{"compound": "orthorhombic Cd3Hg2Se4Te", "space_group": "Imm2", "system": "(100) in-plane biaxial strain of +2%, no out-of-plane cell relaxation", "method": "GGA-PBEsol", "energy relative to the unstrained cell [meV/atom]": 7.307, "mean in-plane stress, positive in tension [GPa]": 2.032}
{"compound": "InSb", "space_group": "Pmna", "system": "+3% uniaxial strain along [001], other dimensions held", "method": "r²SCAN", "remark": "doubtful", "energy relative to the unstrained cell [meV/atom]": 7.623}
{"compound": "monoclinic ordered Sn0.75Ge0.25Te", "space_group": "P2/c", "system": "uniaxial strain ∥ [001]: +3%", "method": "r²SCAN", "energy relative to the unstrained cell [meV/atom]": 4.312, "uniaxial stress, positive in tension [GPa]": 1.402}
{"compound": "ZrTaRu2", "space_group": "P4/mmm", "system": "+2.4% uniaxial strain along [100]", "method": "LDA", "remark": "doubtful", "energy relative to the unstrained cell [meV/atom]": 5.228}
{"compound": "orthorhombic CdO2Sn", "space_group": "Pmn2_1", "system": "uniaxial strain ∥ [010]: +1.5%", "method": "r2SCAN+rVV10", "energy relative to the unstrained cell [meV/atom]": 0.231, "uniaxial stress, positive in tension [GPa]": 0.561}
{"compound": "Cd7HgS7Se", "space_group": "R3m", "system": "-1% uniaxial strain along [0001]", "method": "Stillinger-Weber (force field)", "energy relative to the unstrained cell [meV/atom]": 0.829, "uniaxial stress, positive in tension [GPa]": -1.050}
{"compound": "MgZn3Hg2Te6", "space_group": "C2", "system": "+0.8% biaxial strain in the (001) plane", "method": "PET-OMAD-S (machine-learned potential)", "energy relative to the unstrained cell [meV/atom]": 0.557, "mean in-plane stress, positive in tension [GPa]": 0.353}
{"compound": "γ-GaSe", "system": "uniaxial strain ∥ [1-100]: +2.4%", "method": "r2SCAN+D3(BJ)", "energy relative to the unstrained cell [meV/atom]": 4.090, "uniaxial stress, positive in tension [GPa]": 2.232}